Simulation summary

Formula & Symmetry & Case & Theory & Formation energy E_f [eV] \\
\hline
Sn3Ge7Si2 & P3m1 & neutral Ge-on-Sn antisite (next to 1 Si and 3 Sn), 36-atom cell, from the pure elements & DFT (r2SCAN) & -0.4 \\